Calculated properties

gas-phase dissociation NbF5(SMe2)⁻ → NbF4(SMe2) + F⁻ by ωB97M-V//ωB97X-D3(BJ) (remark: not checked against measurements) -> dissociation energy D_0 3.58 eV
gas-phase dissociation GeH3(hmds)⁻ → GeH2(hmds) + H⁻, hmds: bis(trimethylsilyl)amido by ωB97M-V//ωB97X-D3(BJ) (remark: not checked against measurements; the ion is at best metastable) -> dissociation energy D_0 2.19 eV
gas-phase dissociation MnCp(CO)(NCMe)⁻ (rearranged) → MnCp(NCMe)⁻ + CO, NCMe: acetonitrile by ωB97M-V//ωB97X-D3(BJ) (remark: not checked against measurements; a ground state's spin is unsure; the ion may have a lower form; spin-contaminated) -> dissociation energy D_0 0.99 eV
gas-phase dissociation LaH(NMe2)2⁺ → La(NMe2)2 + H⁺ by ωB97M-V//ωB97X-D3(BJ) (remark: not checked against measurements) -> dissociation energy D_0 9.58 eV